1. Sc₄Au₂AgGa in R3̄m, V_Ag (q = 0), 32-atom cell, chemical potentials of the pure elements: HSE06 (remark: doubtful: it includes the strain energy of another functional's geometry) formation energy 1.00 eV